gas-phase oxidative addition of NH3 to RhCl(PF3)2 to form RhH(NH2)Cl(PF3)2 | ωB97M-V//ωB97X-D3(BJ) (remark: this method missed its lab check on transition metals' reaction enthalpies) | ΔrH(298 K) 22.2 kJ/mol | free enthalpy of reaction ΔrG at 100 °C and 1 bar 79.1 kJ/mol | free enthalpy of reaction ΔrG at 200 °C and 1 bar 94.1 kJ/mol | free enthalpy of reaction ΔrG at 300 °C and 1 bar 108.9 kJ/mol | free enthalpy of reaction ΔrG at 400 °C and 1 bar 123.4 kJ/mol
gas-phase reaction SiI3CH3 → SiI2CH3 + I | CCSD(T)//PBE0-D3(BJ) | ΔrH(298 K) 294.4 kJ/mol
gas-phase silylation Pt(MeCp)(CH3)3 + SiH4 → Pt(MeCp)(SiH3)(CH3)2 + CH4 | ωB97M-V//ωB97X-D3(BJ) (remark: not checked against measurements) | ΔrH(298 K) -124.3 kJ/mol | free enthalpy of reaction ΔrG at 100 °C and 1 bar -119.6 kJ/mol | free enthalpy of reaction ΔrG at 200 °C and 1 bar -118.4 kJ/mol | free enthalpy of reaction ΔrG at 300 °C and 1 bar -117.2 kJ/mol | free enthalpy of reaction ΔrG at 400 °C and 1 bar -115.9 kJ/mol
gas-phase reaction Ti(CH3)2Cp2 → Ti(CH3)Cp2 + CH3 | CCSD(T)//PBE0-D3(BJ) | ΔrH(298 K) 190.3 kJ/mol